rev-vdW-DF2 gives CH3NC(CH2)NCH3* on Ru(10-11) a shortest interfacial C–Ru bond, adsorbate C to surface Ru of 2.13 Å, a shortest interfacial N–Ru bond, adsorbate N to surface Ru of 2.04 Å, an adsorbate C–C bond length of 1.44 Å and a r_max(C–N), adsorbate-internal bonds of 1.48 Å.